* gaseous InF3(C2H4), name: (ethylene)trifluoroindium: PBE0-D3(BJ)//ωB97X-D3(BJ) (remark: not checked against measurements) vertical IP 11.97 eV, adiabatic ionization energy (AIE) including structural rearrangement of the cation 10.02 eV, vertical EA 0.51 eV, EA (adiabatic) 2.01 eV, negative-ion vertical detachment energy 3.30 eV